First-principles data

crystal, symmetry, case, functional, remark, result
SrCaOsH6, F-43m, "(110) surface, 5.2 Å film", PBEsol, -, "calculated direct gap E_g,dir 2.214 eV"
ScB3N4, No. 44, "silicon dopant on a boron site (site 4 of 4), 8.33% Si doping", PBE+D3(BJ), doubtful, total magnetization of the cell 0.206 μB; largest on-site spin moment 0.056 μB
titanium orthosilicate, No. 65, -, revTPSS, -, calculated electronic band gap 1.17 eV
chromium silicon telluride, -, "neutral antisite silicon on the chromium sublattice in a sheet, periodic cell with 30 atoms", LAK, -, vacuum work function 4.40 eV
Sc2InGaAl2N6, No. 5, -, PET-OMAD-S (machine-learned potential), -, Hill shear modulus 120.0 GPa; Young's modulus E in the Hill approximation 303.1 GPa; highest Gamma-point phonon wavenumber of the calculated cell 680.0 cm^-1; ΔH_mix relative to ScInAlN3 (Imm2) and ScGaAlN3 (Imm2) 8.273 meV/atom
SnSiO4, No. 65, "neutral oxygen vacancy defect (3-fold site), periodic cell with 24 atoms", PBE, doubtful: the result may have an error that comes from the set-up or the analysis, average outward movement of the atoms coordinating the defect site 0.136 Å
InGa2N3, Cmc21, "(100) surface, 14.9 Å film", PBEsol, -, EA 4.94 eV
TaNbAsP, No. 44, "(100) surface plane, 6.7 Å thick film", PBEsol, -, average nearest-neighbor distance ⟨d_NN⟩ 2.471 Å; slab thickness between the outermost nuclei 5.354 Å; minimum atomic pair distance r_min 2.366 Å